Simulation summary

[RPBE] Al-In compound AlIn (P4/mmm) (remark: doubtful: the cell and its end members may not have kept one structure): energy of mixing from In and Al in the I4/mmm structure = 195.7 meV/atom
[PET-OMAD-S (machine-learned potential)] Al-In compound AlIn3 (I4/mmm) (remark: doubtful: it relaxed to a cell whose proportions differ from the given one's by over 8%): energy of mixing from In and Al in the I4/mmm structure = 110.8 meV/atom
[PET-OMAD-S (machine-learned potential)] Al-In compound Al3In (I4/mmm) (remark: doubtful): energy of mixing from In and Al in the I4/mmm structure = 132.9 meV/atom